{"formula": "TiAl3", "sg": "I4/mmm", "case": "dilute Ag solute", "xc": "r2SCAN", "remark": "it replaces Al; with a chemical potential of -0.34 eV for the replaced atom", "heat of solution ΔH_sol from the pure element [eV]": 0.34}